DFT results

When [Ru(C2H7NO)(OH)(H2O)4]⁺(aq) (octahedral, singlet, ligand bound by 1 amine N, protonated at alcohol O; ligand, in any protonation state: ethanolamine) is calculated with ωB97M-V/SMD//B3LYP-D4 with no outer waters, the Ru–ligand Wiberg bond order (amine N donor) is 0.43, the Ru-OH bond order (Wiberg) is 0.41, the lowest Ru–O(H2O) WBI is 0.23 and the Ru–H₂O Wiberg bond order (highest value) is 0.29.